Computed values

Formula & System & Functional & Remark & Result \\
\hline
reaction AlH3(N(CH3)3)* → AlH2(N(CH3)3)* + H* on Rh(111) precovered with 1.9 acac per nm² & 1.57 nm² cell, acac: acetylacetonate & rev-vdW-DF2 & this method missed its lab check on clean surfaces' barriers; the top lies below the separated reactants or products & E$_{TS}$ relative to the gas-phase reactant -3.70 eV \\
hydroxylated α-Al2O3(0001), with 15.3 bridging OH per nm² & reaction O-H* + (O)2Zr(C5H5)(NMe2)* → (O)3Zr(C5H5)* + HNMe2 (later ligand exchange; following O-H* + ZrCp(NMe2)3 → O-Zr(C5H5)(NMe2)2* + HNMe2 and then O-H* + O-Zr(C5H5)(NMe2)2* → (O)2Zr(C5H5)(NMe2)* + HNMe2; the grafted Zr is bonded to three O of the surface), 1.37 nm² cell & RPBE//r2SCAN+rVV10 & r2SCAN+rVV10 missed its lab check on barriers; a higher saddle may lie on the way; the proton has already passed before the step; the saddle may be that of another motion; the starting fragment isn't quite the equation's & barrier height ΔE‡ 0.34 eV; reverse activation energy relative to the adsorbed products 0.21 eV; effective activation barrier E$_{eff}$ (maximum height of any state above any preceding state, desorption included) 0.34 eV \\